Calculated properties

## Al(CH3)2 on the Al-terminated CuAl2(001) slab (θ phase, initial Cl adatom density 9.6 per nm²), 1.46 nm² surface supercell
rev-vdW-DF2 results
remark: the surface itself rearranges; the layer rearranges into a lower form than its reference; the layer has a lower arrangement that the search missed; may include a further rebuilding of the surface
sum of net atomic Bader charges over the adsorbate: 0.88 e
work function shift upon adsorption: -0.24 eV
ω_max of the adsorbate (harmonic): 3020 cm⁻¹

## single-silanol-terminated (101) surface of α-cristobalite SiO2 with a hydroxyl density of 4.9 nm⁻², etch step (*CH2)SiF(CH3)2 + H2O(g) → *CH3 + SiF(CH3)2(OH)(g) (H2O breaking the last Si-C back bond), 1.63 nm² supercell
HSE06-D3(BJ)//r2SCAN+rVV10 with a ωB97M-V cluster correction results
remark: not checked against measurements
reactant adsorption energy (negative if bound): -0.63 eV
E(separated products) − E(separated reactants): -0.54 eV
reaction energy ΔEr (free reactants to adsorbed products, desorption excluded): -1.20 eV
desorption energy of the gas-phase product: 0.67 eV

## Si3Ge in the P-4m2 structure with 1.04% substitution of Si by Tl (3.8×10²⁰ cm⁻³), ordered alloy host, neutral dopants in a periodic supercell, site with 2 Si and 2 Ge neighbors, lattice fixed at undoped r2SCAN values, C2v site, without spin-orbit coupling
TASK on r2SCAN geometries results
remark: not checked against measurements; another form is close in energy, and other methods may prefer it
energy of the conduction valley at 0.33 along Γ→Z above the CBM, undoped host: 0.254 eV
Δ(E_valley − E_CBM) on doping for the conduction valley at fraction 0.33 from Γ toward Z: 0.000 eV

## gas-phase ion-pair formation e⁻ + Sc(NH2)(OEt)2 → Sc(NH2)(OEt)⁺ + OEt⁻ + e⁻
ωB97M-V//ωB97X-D3(BJ) results
remark: not checked against measurements
thermochemical threshold at 0 K: 9.04 eV

## amorphous In-Ga-Zn oxide (In:Ga:Zn = 5:1:3), Zn atom (bonded to 5 O; 2.49 Å from the defect) at interstitial H (charge +1; as a hydroxyl; nearest metals Zn at 2.4 Å, Zn at 2.5 Å, Zn at 2.5 Å, In at 2.6 Å and In at 2.7 Å)
HSE06 on r2SCAN geometries results
remark: such values missed their lab check; a learned potential made the glass; the structure isn't a minimum in HSE06; includes a lasting rearrangement of the glass; the sign means little, as η is near 1
⁶⁷Zn quadrupole coupling C_Q (eQV_zz/h): 13.9 MHz

## a-Ga-Zn-O (cation ratio Ga:Zn = 2:1), O atom (bonded to 3 Ga at 1.83 to 2.03 Å), melt-quench model no. 7, without defects
HSE06 on r2SCAN geometries results
remark: such values missed their lab check; a learned potential made the glass
¹⁷O quadrupole coupling constant (C_Q): 6.00 MHz

## reaction Al(MeCp)(CH3)2* → Al(MeCp)(CH3)* + CH3* on Al-terminated D023-ZrAl3(110)
rev-vdW-DF2 results
remark: this method puts whole depositions too far uphill
ΔrE for separately adsorbed species: -0.08 eV

## Si(100)-(2×1):Br with one Br per dimer Si atom, one impact of a neutral 75 eV Ar atom, vertical incidence, aimed 0.1 Å from the highest Si, line passing 0.77 Å from an Br at z = +2.1 Å and 0.10 Å from an Si at z = 0 (z up from the top), slab 0 K
DFT-r2SCAN results
remark: not checked against measurements; not converged with the k-mesh; a longer run might end differently; one trajectory, not a mean
E(relaxed slab) + E(departed species at rest) − E(initial slab) − E(free projectile): 14.34 eV

## amorphous In-Ga-Zn oxide (In:Ga:Zn = 1:1:2), In atom (neighbours O at 2.07, 2.17, 2.40, 2.42 and 2.55 Å; H at 1.73 Å; nearest metal Zn at 3.21 Å; 1.73 Å from the defect) at an O vacancy holding two H (charge 0; as two H on metals; the missing O was bonded to 2 In and 2 Zn; nearest metals Zn at 1.8 Å, In at 2.2 Å, In at 2.4 Å, Zn at 2.6 Å and Ga at 3.3 Å)
DFT-r2SCAN results
remark: such values missed their lab check, which had only other elements; a learned potential made the glass
nuclear quadrupole interaction constant C_Q(¹¹⁵In): -506 MHz
ηQ: 0.47

## amorphous-phase W60Si15C25, simulated melt quench, clamped nuclei
LDA + Kubo-Greenwood on PBEsol geometries results
remark: the same calculation in r2SCAN missed its lab check on glasses; a learned potential made the glass
ρ(T → 0): 160 uOhm cm

## tetragonal (P42/nmc) ZrO2 with Al on 12.5% of the cation sites and compensating vacancies on 3.12% of the O sites, clamped to the polar phase's (111) plane at +2% biaxial strain, in its own lowest orientation, one quasi-random Zr28Al4O62 cell
r2SCAN+rVV10 results
remark: the tetragonal cell is distorted, and is tetragonal only on average
effective coordination number around Al: 4.4
mean bond length around Al: 1.838 Å
effective coordination number around Zr: 6.3
mean bond length around Zr: 2.144 Å
effective coordination number around O: 3.0
mean bond length around O: 2.090 Å

## gaseous ZnMe(dmae), name: (2-dimethylaminoethoxo)(methyl)zinc
G0W0@ωB97X-D3(BJ)//ωB97X-D3(BJ) results
remark: not checked against measurements
ionisation energy of occupied level 20, counted from the highest, degenerate levels grouped: 23.7 eV
ionisation energy of occupied level 21, counted from the highest, degenerate levels grouped: 23.8 eV
ionisation energy of occupied level 22, counted from the highest, degenerate levels grouped: 28.8 eV
ionisation energy of occupied level 23, counted from the highest, degenerate levels grouped: 29.6 eV